Crystal  Method  Remark  Electronic contribution to the reaction energy [eV]  ΔrG at 200 °C, pi = 1 bar for every gas [eV]  ΔrG at 300 °C, pi = 1 bar for every gas [eV]  ΔrG at 400 °C, pi = 1 bar for every gas [eV]
reaction WCl6(g) + (CH3)3CNH2(g) → W(s) + CH3CCH(g) + HCN(g) + 6 HCl(g)  r2SCAN+rVV10//rev-vdW-DF2  this method missed its lab check, putting depositions too far uphill  7.11  2.05  1.16  0.27